Calculated properties

r2SCAN run on BeZnGe2As4 (space group I-42m) finished: mean phonon frequency ⟨ω⟩ for Be atoms = 487 cm⁻¹, mean phonon frequency ⟨ω⟩ for Zn atoms = 162 cm⁻¹, mean phonon frequency ⟨ω⟩ for Ge atoms = 190 cm⁻¹, mean phonon frequency ⟨ω⟩ for As atoms = 182 cm⁻¹
r2SCAN with spin–orbit coupling run on Mg2HgSe3 (space group Cc), electrons finished: peak thermoelectric power factor per relaxation time at 300 K = 1.7 ×10¹⁰ W/(m K² s), peak thermoelectric power factor per relaxation time at 600 K = 4.6 ×10¹⁰ W/(m K² s), peak thermoelectric power factor per relaxation time at 900 K = 8.2 ×10¹⁰ W/(m K² s)